{"compound": "reaction Rh(EtCp)(chd)* → Rh(chd)* + (EtCp)* on Rh(211) precovered with 11.2 H per nm²", "system": "1.78 nm² cell, chd: 1,3-cyclohexadiene", "method": "RPBE//rev-vdW-DF2", "remark": "the saddle has no imaginary mode on a rigid slab; an earlier saddle may be higher; the reactant is unbound in this method, so this means little", "activation barrier from the adsorbed reactant [eV]": 0.24}
{"compound": "reaction Ru(dmpd)2* → Ru(dmpd)* + dmpd* on Ru(0001) precovered with 5.0 O per nm²", "system": "1.59 nm² cell, dmpd: 2,4-dimethylpentadienyl", "method": "r²SCAN+rVV10//rev-vdW-DF2", "remark": "the same calculation in rev-vdW-DF2 missed its lab check on clean surfaces' barriers; DFT didn't follow the whole path", "activation barrier from the adsorbed reactant [eV]": 0.59}